Calculated properties

amorphous InGaZnO4 quenched at 270 K/ps, In atom (bonded to 6 O at 2.11 to 2.27 Å), sample 1, generated by quenching, no defect introduced; r2SCAN with semicore states (remark: such values missed their lab check, which had only other elements; a learned potential made the glass); quadrupole coupling C_Q of ¹¹⁵In: 302 MHz